{"compound": "indium gallium nitride InGa3N4", "space_group": "Cm, No. 8", "method": "r2SCAN meta-GGA", "ρ_calc [g/cm3]": 6.37, "energy relative to competing phases [meV/atom]": 55, "atomization energy per atom [eV/atom]": 4.22}
{"compound": "Y-Co-Cu compound YCoCu", "space_group": "Imma, No. 74", "method": "r2SCAN meta-GGA", "ρ_calc [g/cm3]": 7.27, "energy relative to competing phases [meV/atom]": 100, "atomization energy per atom [eV/atom]": 4.34, "total density of states (TDOS) at E_F [per eV per atom]": 0.54}